Computed values

formula; space group; functional; alloy formation energy referenced to the Fm-3m phases of cobalt and platinum [meV per atom]; isotropic Poisson ratio (VRH); polycrystalline longitudinal elastic wave velocity v_l [km/s]; transverse elastic wave velocity in the polycrystal [km/s]; Debye characteristic temperature from elastic data [K]
CoPt7 intermetallic; Fm-3m, #225; MEAM (force field); -71.04; 0.380; 4.244; 1.865; 255.8